First-principles data

formula & space group & measured & method & remark & result \\
\hline
zinc-blende MgSe & - & band gap = 4.05 eV (zinc blende, 300 K) & MN12-L & - & theoretical band-gap energy 3.34 eV \\
SnIn₂Rh₂ & P3̄m1 & - & DFT (PBEsol) & without LO-TO splitting & top zone-centre optical mode 200 cm-1 \\
SnPbNa₂Cl₆ & R3 & - & B3LYP+SOC & - & lowest zone-center optical phonon frequency (negative if imaginary) 47.08 cm-1 \\
Mg₂BaN₂ & P3̄m1 & - & DFT (PBEsol) & - & mean κ_lat (T = 300 K) 4.805 W/(m K); κ_L perpendicular to c at room temperature 5.623 W/(m K); lattice thermal conductivity parallel to c (300 K) 3.168 W/(m K); direction-averaged lattice contribution to the thermal conductivity at room temperature with every element isotopically pure 4.853 W/(m K) \\
Cu₂V₃ & I4/mmm & - & DFT-LDA & - & mean density of states in a window of roughly ±0.4 eV centred on E_F 0.779 states/eV per atom \\
B₂AsN & P4̄m2 & - & vdW-DF3-opt2 & - & cell volume per atom 9.6 Å³ per atom \\
Pt₂NbZn & P4/mmm & - & DFT-LDA & - & bulk elastic modulus 239 GPa \\
PtHf₂S₆ & P3̄m1 & - & TASK & - & electron band mass 0.62 m0 \\